Q: What does r2SCAN+rVV10 give for the reaction Cl* + H* → HCl(g) (recombinative desorption) at neighbouring atoms of two dimers in one row (Si-Cl and Si-H) on pseudomorphic Si0.25Ge0.75(001)-2×1 on the Si lattice (−3.0% strain), with co-adsorbed H on sites surrounding the reaction site (periodic surface cell, 2.36 nm²) (remark: not checked against measurements; one random arrangement of the alloy)?
A: The reaction energy with products at infinite separation is 3.24 eV.

Q: What does r2SCAN give for grain-boundary diffusion of W along the (10-13)[1-210] symmetric tilt boundary of hcp Ru (remark: this method missed its lab check)?
A: The energy barrier for migration along [1-210] of the pair formed by W on a Ru site and a Ru vacancy is 1.30 eV and the energy barrier for migration along [30-3-2] of the pair formed by W on a Ru site and a Ru vacancy is 3.01 eV.

Task: estimate the r2SCAN result for an O atom (bonded to 1 Ga and 2 Zn; 3.92 Å from the defect) at interstitial H (charge +1; as a hydroxyl; nearest metals Zn at 2.3 Å, Zn at 2.3 Å, Zn at 2.5 Å, Zn at 2.6 Å and Zn at 2.6 Å) in amorphous Ga-Zn-O with Ga:Zn = 1:5 (remark: such values missed their lab check; a learned potential made the glass).
Answer: ¹⁷O quadrupole coupling constant (C_Q) 3.30 MHz and asymmetry parameter of the nuclear quadrupole interaction 0.69

Task: estimate the HSE06 result for the In_Hf–F_O center in monoclinic HfO2 (charge -1, spin 1/2, on the O site with 3 Hf at a mean 2.08 Å, about C1 symmetry, nucleus: O with 3 Hf at 2.07 to 2.19 Å and 1 In at 2.41 Å, 2.41 Å from the atom with the most spin) (remark: this charge is never the stable one).
Answer: isotropic part of the ¹⁷O hyperfine tensor -77.8 MHz, A_dip(¹⁷O) (A∥ = A_iso + 2A_dip) -3.42 MHz, nuclear quadrupole coupling constant of ¹⁷O -0.96 MHz, nuclear quadrupole coupling asymmetry η 0.17, net spin within the atom's Voronoi cell 0.053 electrons and PAW-sphere s spin population of the atom 0.008 electrons